amorphous InGaZnO4 of low density (4.75 g/cm³), In atom (bonded to 5 O at 2.08 to 2.23 Å), defect-free, quenched sample 5 | r2SCAN (remark: such values missed their lab check, which had only other elements; a learned potential made the glass) | quadrupole coupling C_Q of ¹¹⁵In: 328 MHz | field-gradient asymmetry η: 0.24